{"formula": "gas-phase ligand exchange AlH(CH₃)₂ + CH₃CH(CH₃)OH → AlH(CH₃CH(CH₃)O)(CH₃) + CH₄", "xc": "PW6B95-D3(BJ)//ωB97X-D3(BJ)", "remark": "the same calculation in ωB97M-V missed its lab check on activation energies", "activation enthalpy at 298 K (from separated reactants, singlet path) [kJ/mol]": -24.0}
{"formula": "amorphous In-Ga-Zn-O (In:Ga:Zn = 4:1:1)", "case": "In atom (bonded to 6 O; 3.70 Å from the defect) at interstitial H (charge +1; as a hydroxyl; nearest metals In at 2.4 Å, In at 2.6 Å, In at 2.7 Å, Ga at 2.8 Å and Ga at 2.8 Å)", "xc": "LAK on r²SCAN geometries", "remark": "such values missed their lab check, which had only other elements; a learned potential made the glass; includes a lasting rearrangement of the glass", "quadrupole coupling C_Q of ¹¹⁵In [MHz]": -207}
{"formula": "gaseous PO(OMe)", "case": "name: methoxooxophosphorus", "xc": "binary-encounter-Bethe (BEB) theory on G0W0 levels//ωB97X-D3(BJ)", "remark": "this method missed its lab check", "peak total electron-impact ionization cross section [Å²]": 9.02}
{"formula": "boron-containing [1-10] symmetric tilt boundary Σ11(332) in bcc tungsten", "case": "interstitial, 4.25 solute atoms per nm²", "xc": "PBEsol with spin–orbit coupling + Landauer transport", "remark": "the same calculation in r2SCAN missed its lab check on pure metals' clean boundaries; the functionals differ widely on the added resistance; may not be converged", "specific resistance added to the clean boundary's [fΩ m²]": -0.1, "specific resistance [fΩ m²]": 1.86, "mean electron reflection probability [%]": 59.5, "Landauer conductance per area [×10¹⁵ S/m²]": 0.3194}